Calculated properties

amorphous 1:2:1 indium-gallium-zinc oxide, Ga atom (bonded to 4 O; 3.07 Å from the defect) at an O vacancy (charge 0; the missing O was bonded to 1 In and 2 Ga; nearest metals Ga at 1.6 Å, Ga at 1.6 Å, In at 2.9 Å, Ga at 3.1 Å and Zn at 3.1 Å)
functional: r2SCAN
remark: not checked against measurements; a learned potential made the glass; with the core hole its sign may differ
initial-state Ga 1s core-level shift (CLS) from the mean Ga binding energy in the defect-free film: -0.01 eV
Ga 1s binding energy shift in the initial-state approximation, relative to the same atom without the defect: -0.14 eV

the gas-phase abstraction Ni(tmeda)Cl2 + Cl → Ni(CH3N(CH2)CH2CH2N(CH3)CH3)Cl2 + HCl, tmeda: tetramethylethylenediamine
functional: ωB97M-V//ωB97X-D3(BJ)
remark: spin-contaminated
Eckart tunnelling correction κ for the highest-energy TS at 100 °C: 1.9
Eckart tunnelling correction κ for the highest-energy TS at 200 °C: 1.5
Eckart tunnelling correction κ for the highest-energy TS at 300 °C: 1.3
Eckart tunnelling correction κ for the highest-energy TS at 400 °C: 1.2

amorphous In-Ga oxide (In:Ga = 1:5), O atom (bonded to 3 Ga; 3.09 Å from the defect) at an O vacancy (charge 0; the missing O was bonded to 4 Ga; nearest metals Ga at 1.9 Å, Ga at 1.9 Å, Ga at 2.4 Å, Ga at 2.8 Å and Ga at 3.1 Å)
functional: r2SCAN
remark: such values missed their lab check; a learned potential made the glass; includes a lasting rearrangement of the glass
C_Q (e²qQ/h) of ¹⁷O: 5.51 MHz
asymmetry parameter η of the electric field gradient tensor: 0.44

m-hafnia, pair made of substitutional zirconium on the hafnium site and copper in an interstitial position (Zr_Hf–Cu_i), charge +2, spin 1/2, about C1 symmetry, nucleus: Cu with 4 O at 1.90 to 1.91 Å and 2 Hf at 2.55 Å, part of the defect and with the most spin
functional: r2SCAN on HSE06 geometries
remark: transition-metal guests' couplings missed their lab check; much of the isotropic part may be the PAW potential's error; the orbital term is left out, and may be large
⁶³Cu isotropic hyperfine constant: -353 MHz

gaseous In(C5Me5)Me2, name: dimethyl(pentamethylcyclopentadienyl)indium
functional: binary-encounter-Bethe (BEB) theory on G0W0 levels//ωB97X-D3(BJ)
remark: not checked against measurements
total ionisation cross section σ_ion for 50 eV electrons: 37.7 Å²
total ionisation cross section σ_ion for 70 eV electrons: 39.4 Å²
total ionisation cross section σ_ion for 100 eV electrons: 38.0 Å²
total ionisation cross section σ_ion for 200 eV electrons: 29.8 Å²
total ionisation cross section σ_ion for 500 eV electrons: 17.4 Å²
total ionisation cross section σ_ion for 1000 eV electrons: 10.6 Å²

gaseous SiCl(OMe), name: chloro(methoxo)silicon
functional: binary-encounter-Bethe (BEB) theory on G0W0 levels//ωB97X-D3(BJ)
remark: not checked against measurements
electron ionization (EI) cross-section peak energy: 72 eV

the reaction Co(Me-amd)2* → Co(Me-amd)* + Me-amd* on Si-terminated CoSi2(111) precovered with 5.4 CH3 per nm², 1.49 nm² cell, Me-amd: N,N'-dimethylacetamidinate
functional: harmonic transition-state theory on r2SCAN+rVV10//rev-vdW-DF2
remark: the same calculation in rev-vdW-DF2 missed its lab check on clean surfaces' barriers; the barrier may be far too high, as the path may not begin at the reactant's lowest pose; the surface itself rearranges; the barrier may be far too high, as the top wasn't joined to the reactant; no saddle, as the path falls straight to the products; may be too fast, as any rise to the separated fragments isn't counted; may be bound too weakly, as this method favours another spin
log10 of the reactive sticking coefficient at 300 °C, neglecting site blocking by the layer: 0.0

sapphire (aluminum oxide), pair made of substitutional magnesium on the aluminum site and substitutional nitrogen on the oxygen site (Mg_Al–N_O), charge -1, spin 1/2, about C1 symmetry, nucleus: Al with 5 O at 1.88 to 1.97 Å and 1 N at 1.96 Å, 1.96 Å from the atom with the most spin
functional: HSE06
remark: the isotropic part lacks core polarization
isotropic ²⁷Al HFCC: -14.4 MHz
b(²⁷Al) = (A∥ − A_iso)/2: 1.58 MHz